compound & space group & method & result \\
\hline
Ba₃Al₂ThO₈ & P3̄m1, no. 164 & DFT (r2SCAN) & energy separation ΔE to the next valence band 0.00 eV \\
Ta4WMo5 & P4/mmm & DFT (r2SCAN) & bulk modulus B0 252 GPa \\